Calculated properties

According to HSE06 hybrid DFT, the Zr<sub>Al</sub>–V<sub>N</sub> center in wurtzite aluminum nitride in P6<sub>3</sub>mc (charge -1, spin 1/2, about Cs symmetry, nucleus: Al with 4 N at 1.87 to 1.90 Å, 5.3 Å from the atom with the most spin, mean of 2 alike) (remark: the isotropic part lacks core polarization) has a principal ²⁷Al hyperfine value (smallest in size) of 25.8 MHz, a principal ²⁷Al hyperfine value (middle in size) of 26.0 MHz and a principal ²⁷Al hyperfine value (largest in size) of 31.4 MHz.
At the HSE06 hybrid DFT level, F on O's site next to Zr on Al's site in α-Al2O3 in R-3c (charge -1, spin 1/2, about C1 symmetry, nucleus: Al with 5 O at 1.89 to 2.05 Å, 3.06 Å from the atom with the most spin) (remark: the isotropic part lacks core polarization) shows a principal ²⁷Al hyperfine value (smallest in size) of -31.7 MHz, a principal ²⁷Al hyperfine value (middle in size) of -37.7 MHz and a principal ²⁷Al hyperfine value (largest in size) of -42.0 MHz.
According to HSE06 hybrid DFT, the Al<sub>Ga</sub>–F<sub>N</sub> center in α-gallium nitride (charge +1, spin 1/2, about Cs symmetry, nucleus: Al with 1 F at 1.81 Å and 3 N at 1.85 to 1.86 Å, part of the defect, 3.56 Å from the atom with the most spin) (remark: this charge is never the stable one; the isotropic part lacks core polarization) has a principal ²⁷Al hyperfine value (smallest in size) of 0.06 MHz, a principal ²⁷Al hyperfine value (middle in size) of -0.16 MHz and a principal ²⁷Al hyperfine value (largest in size) of 4.35 MHz.